DFT results

compound; space group; case; method; CIE a*; color coordinate b*; C* value in CIELAB colour space; planar-surface αs [%]; visible light transmittance of a film 10 nm thick [%]; bandwidth of hyperbolic dispersion [eV]
LiCuTi2O3; No. 123; wavelength: 633, thickness: 10; r²SCAN; -9; -1; 9; 51; 40; 0.00
NaCu2S2; R3m; wavelength: 633, thickness: 10; r²SCAN; -7; 4; 8; 58; 85; 0.86